- amorphous 1:3:2 indium-gallium-zinc oxide, Zn atom (neighbours O at 1.90, 1.94, 2.02 and 2.15 Å; nearest metal Zn at 2.78 Å; 1.58 Å from the defect) at an O vacancy (charge +1; the missing O was bonded to 2 Ga and 2 Zn; nearest metals Zn at 1.6 Å, Ga at 1.8 Å, Ga at 2.3 Å, Zn at 2.4 Å and Ga at 3.4 Å): LAK on r²SCAN geometries (remark: a learned potential made the glass; this form is never the stable one in HSE06) s contribution to the local spin moment in the PAW sphere 0.010 electrons, p-projected spin density integrated over the atomic PAW sphere 0.016 electrons, n_d↑ − n_d↓ in the atom's PAW sphere 0.015 electrons
- amorphous Ga-Zn-O with Ga:Zn = 5:1, H atom (neighbours Ga at 1.71 Å (which has 3 O), Ga at 1.78 Å (4 O); nearest O at 2.44 and 2.48 Å) at an O vacancy holding one H (charge 0; as H on metal; the missing O was bonded to 3 Ga; nearest metals Ga at 1.6 Å, Ga at 1.8 Å, Ga at 2.0 Å, Ga at 3.5 Å and Ga at 3.5 Å): LAK on r²SCAN geometries (remark: a learned potential made the glass; the structure isn't a minimum in HSE06; this form is never the stable one in HSE06) s contribution to the local spin moment in the PAW sphere 0.064 electrons
- amorphous In-Ga-Zn oxide (In:Ga:Zn = 2:1:2), Zn atom (neighbours O at 1.86, 1.90 and 1.97 Å; nearest metal Ga at 2.83 Å; 2.01 Å from the defect) at an O vacancy (charge +1; the missing O was bonded to 1 In, 1 Ga and 1 Zn; nearest metals Ga at 1.7 Å, Zn at 2.0 Å, In at 2.1 Å, In at 3.3 Å and Zn at 3.4 Å): LAK on r²SCAN geometries (remark: a learned potential made the glass; the structure isn't a minimum in HSE06; this form is never the stable one in HSE06) s contribution to the local spin moment in the PAW sphere 0.003 electrons, p-projected spin density integrated over the atomic PAW sphere 0.027 electrons, n_d↑ − n_d↓ in the atom's PAW sphere 0.023 electrons
- amorphous In-Ga oxide (In:Ga = 1:2), O atom (neighbours Ga at 1.84 Å (which has 4 O), Ga at 1.85 Å (4 O), In at 2.20 Å (4 O); 3.03 Å from the defect) at an O vacancy (charge +1; the missing O was bonded to 1 In and 2 Ga; nearest metals Ga at 1.7 Å, In at 2.1 Å, Ga at 2.5 Å, In at 3.1 Å and Ga at 3.6 Å): LAK on r²SCAN geometries (remark: a learned potential made the glass; this form is never the stable one in HSE06) s contribution to the local spin moment in the PAW sphere 0.009 electrons, p-projected spin density integrated over the atomic PAW sphere 0.066 electrons
- amorphous In-Ga-Zn oxide (In:Ga:Zn = 1:1:2), Ga atom (neighbours O at 1.82, 1.83 and 1.84 Å; nearest metal Zn at 2.82 Å; 1.81 Å from the defect) with the most spin in its sphere at an O vacancy holding one H (charge 0; as H on metal; the missing O was bonded to 1 Ga and 3 Zn; nearest metals Zn at 1.8 Å, Ga at 1.8 Å, Zn at 2.9 Å, Zn at 3.4 Å and Zn at 3.4 Å): LAK on r²SCAN geometries (remark: a learned potential made the glass; this form is never the stable one in HSE06) s contribution to the local spin moment in the PAW sphere 0.049 electrons, p-projected spin density integrated over the atomic PAW sphere 0.077 electrons, n_d↑ − n_d↓ in the atom's PAW sphere 0.014 electrons
- Ga2O3 with an amorphous structure, Ga atom (neighbours O at 1.85, 1.86, 1.89, 1.95 and 2.31 Å; nearest metal Ga at 2.96 Å; 2.68 Å from the defect) at interstitial H (charge 0; as unbonded H; nearest metals Ga at 2.4 Å, Ga at 2.4 Å, Ga at 2.5 Å, Ga at 2.7 Å and Ga at 3.0 Å): LAK on r²SCAN geometries (remark: a learned potential made the glass; this form is never the stable one in HSE06) s contribution to the local spin moment in the PAW sphere -0.002 electrons, p-projected spin density integrated over the atomic PAW sphere -0.003 electrons, n_d↑ − n_d↓ in the atom's PAW sphere 0.000 electrons
- melt-quenched amorphous InGaZnO4 (quench rate 3 K/ps), Ga atom (neighbours O at 1.84, 1.85, 1.85 and 1.88 Å; nearest metal Zn at 2.92 Å; 2.62 Å from the defect) at interstitial H (charge 0; as H on metal; nearest metals Zn at 1.7 Å, Ga at 2.1 Å, Ga at 2.6 Å, In at 2.9 Å and In at 3.3 Å): HSE06 on r²SCAN geometries (remark: a learned potential made the glass; the structure isn't a minimum in HSE06; this form is never the stable one in HSE06) s contribution to the local spin moment in the PAW sphere -0.002 electrons, p-projected spin density integrated over the atomic PAW sphere -0.003 electrons, n_d↑ − n_d↓ in the atom's PAW sphere -0.001 electrons
- amorphous In-Zn-O with In:Zn = 1:2, H atom (neighbours Zn at 1.64 Å (which has 3 O), Zn at 1.69 Å (3 O); nearest O at 2.67 and 2.79 Å) at an O vacancy holding one H (charge 0; as H on metal; the missing O was bonded to 4 Zn; nearest metals Zn at 1.7 Å, Zn at 1.8 Å, Zn at 2.3 Å, Zn at 3.2 Å and Zn at 3.4 Å): r2SCAN (remark: a learned potential made the glass; this form is never the stable one in HSE06) s contribution to the local spin moment in the PAW sphere 0.003 electrons